Computed values

| crystal | symmetry | system | functional | remark | result | experiment |
|---|---|---|---|---|---|---|
| CoPtAl | F4̄3m | - | EAM (force field) | - | lowest ω_opt(Γ) (< 0 if imaginary) 195.5 cm^-1 | - |
| AgPdAl₂ | Fm3̄m | fixed LiPdAl₂ cell | PBE | - | lowest ω_opt(Γ) (< 0 if imaginary) 128.4 cm^-1 | - |
| Pb₃Sn | C2/m | - | WC | - | lowest ω_opt(Γ) (< 0 if imaginary) 23.24 cm^-1 | - |
| ordered Ga₀.₅Al₀.₅Sb₀.₇₅As₀.₂₅ | Cm | - | SevenNet-0 (machine-learned potential) | - | lowest ω_opt(Γ) (< 0 if imaginary) 52.58 cm^-1 | - |
| ordered Sc₀.₅Al₀.₅N | P6̄m2 | - | MACE-MPA-0 (machine-learned potential) | - | lowest ω_opt(Γ) (< 0 if imaginary) -100.2 cm^-1 | - |
| AlN | - | uniaxial strain ∥ [112̄0]: -2.25% | PBE | - | lowest ω_opt(Γ) (< 0 if imaginary) 230.3 cm^-1; mean electronic dielectric constant ε∞ 4.528 | unstrained AlN (P63mc): electronic permittivity 4.6 |
| MgPbHfTiO₆ | F4̄3m | - | MACE-MPA-0+D3(BJ) (machine-learned potential) | - | lowest ω_opt(Γ) (< 0 if imaginary) -269.6 cm^-1 | - |
| rhombohedral GeTe | - | (0001) biaxial strain, ε = -2% | PBEsol | - | lowest ω_opt(Γ) (< 0 if imaginary) 94.82 cm^-1 | - |
| hcp Li | - | - | LDA | - | lowest ω_opt(Γ) (< 0 if imaginary) 138.1 cm^-1 | - |
| TaNbBi2 | Imm2 | - | PET-OMAD-S (machine-learned potential) | - | lowest ω_opt(Γ) (< 0 if imaginary) 82.50 cm^-1 | - |
| Au2PbGeSe4 | I-4 | - | PET-MAD-S 1.6 (machine-learned potential) | - | lowest ω_opt(Γ) (< 0 if imaginary) -39.06 cm^-1 | - |
| tetradymite-type Sb₂SeTe₂ | - | (0001) biaxial strain, ε = -0.75% | LDA | - | lowest ω_opt(Γ) (< 0 if imaginary) 54.43 cm^-1 | - |
| ScCd₂ | P6/mmm | 3 GPa | vdW-DF-cx | - | lowest ω_opt(Γ) (< 0 if imaginary) 47.94 cm^-1 | - |
| ordered HgSe₀.₅S₀.₅ | P4̄m2 | - | PBE | - | lowest ω_opt(Γ) (< 0 if imaginary) 19.72 cm^-1 | - |
| ordered Hf₀.₅Zr₀.₅O₂ | R3̄m | 1.5 GPa | MACE-MPA-0 (machine-learned potential) | - | lowest ω_opt(Γ) (< 0 if imaginary) 93.82 cm^-1 | - |
| MgMnO2 | R-3m | - | rigid-ion Morse (force field) | not the ground state | lowest ω_opt(Γ) (< 0 if imaginary) 195.6 cm^-1 | - |
| GaAs | - | (001) biaxial strain, ε = -1.5% | PBEsol | - | lowest ω_opt(Γ) (< 0 if imaginary) 267.8 cm^-1 | - |
| K₂PdC₂ | P3̄m1 | uniaxial strain ∥ [0001]: -1.2% | PET-MAD-S 1.6 (machine-learned potential) | - | lowest ω_opt(Γ) (< 0 if imaginary) 66.79 cm^-1 | - |
| Al₂WHfN₄ | P3m1 | - | PET-OMat-S (machine-learned potential) | - | lowest ω_opt(Γ) (< 0 if imaginary) -132.6 cm^-1 | - |
| B2 CuZr | - | (111) biaxial strain, ε = +1.5% | EAM (force field) | - | lowest ω_opt(Γ) (< 0 if imaginary) 189.0 cm^-1 | - |
| CsH2PO4 | P21/m | -4.5% uniaxial strain along [001], other dimensions held | PBEsol | - | lowest ω_opt(Γ) (< 0 if imaginary) -373.2 cm^-1; mean electronic dielectric constant ε∞ 2.518; directionally averaged long-wavelength refractive index 1.587 | unstrained CsH2PO4 (P21/m): refractive index 1.508 (at 589 nm, least principal value, optical microscopy) |
| Ge₂InNbO₆ | Amm2 | - | SevenNet-0 (machine-learned potential) | - | lowest ω_opt(Γ) (< 0 if imaginary) 66.04 cm^-1 | - |
| Na4Cd2CS2 | P4/mmm | - | PBE | - | lowest ω_opt(Γ) (< 0 if imaginary) 33.20 cm^-1 | - |
| Mg₂ZnO₃ | I4/mmm | - | PBEsol | - | lowest ω_opt(Γ) (< 0 if imaginary) 159.7 cm^-1; mean electronic dielectric constant ε∞ 3.840; directionally averaged long-wavelength refractive index 1.960; optical anisotropy Δn (ne − no) -0.027 | - |
| MgSiNSb | P3m1 | +2% uniaxial strain along [0001], other dimensions held | revPBE | - | lowest ω_opt(Γ) (< 0 if imaginary) 123.0 cm^-1 | - |
| MoS₂ | - | two-dimensional crystal | PBE | - | lowest ω_opt(Γ) (< 0 if imaginary) 276.1 cm^-1 | - |
| SrSeS | Cc | fixed BaSeS cell | MACE-MPA-0 (machine-learned potential) | - | lowest ω_opt(Γ) (< 0 if imaginary) -26.27 cm^-1 | - |
| TiV | P-6m2 | - | MACE-MPA-0 (machine-learned potential) | - | lowest ω_opt(Γ) (< 0 if imaginary) -82.93 cm^-1 | - |
| NaLuSe2 | R-3m | on the lattice of NaLuS2 | PET-MAD-S 1.6 (machine-learned potential) | - | lowest ω_opt(Γ) (< 0 if imaginary) 131.5 cm^-1 | - |
| Pb₂HfRuO₆ | I4mm | - | MACE-MPA-0 (machine-learned potential) | - | lowest ω_opt(Γ) (< 0 if imaginary) -106.8 cm^-1 | - |
| Ti8Si7Ge | P2/m | - | PET-OMAD-S (machine-learned potential) | doubtful | lowest ω_opt(Γ) (< 0 if imaginary) 53.00 cm^-1 | - |
| Ga4PN3 | P-43m | at 15 GPa | PBE | - | lowest ω_opt(Γ) (< 0 if imaginary) 144.3 cm^-1 | - |